Computed values

With DFT (r2SCAN), we obtain for CaRh₄In₃ in #123 an ε″ (interband, 0.5 eV) of 31, an ε″ (interband, 0.75 eV) of 25, an ε″ (interband, 1 eV) of 29, an ε″ (interband, 1.25 eV) of 26, an ε″ (interband, 1.5 eV) of 26 and an ε″ (interband, 2 eV) of 19.
Calculations on CsGaNpBr6 in P312 with r2SCAN+U yield a principal component of the electric field gradient at the cesium site of -1.70 ×10²¹ V/m², a Cs-site field-gradient asymmetry parameter of 0.00, a magnitude of e²qQ/h at the Cs site of 0.141 MHz, a highest Cs NQR frequency of 0.030 MHz, a principal component of the electric field gradient at the gallium site of 0.41 ×10²¹ V/m² and a Ga-site field-gradient asymmetry parameter of 0.00.
With DFT (r2SCAN), we obtain for NbMn₂Pt in #123 a magnitude of e²qQ/h at the Mn site of 10.6 MHz and a highest Mn NQR frequency of 2.83 MHz.
With DFT (r2SCAN), we obtain for Sc₆Pt₅In in #65 (remark: metallic, and in good metals electrons carry most of the heat) a B/G of 3.66, a compressional wave velocity of 4.17 km s⁻¹, a shear-wave speed cs of 1.86 km s⁻¹, a mean sound velocity vm of 2.10 km s⁻¹, a T_Debye of 237 K and an amorphous limit of the lattice thermal conductivity of 0.63 W/mK.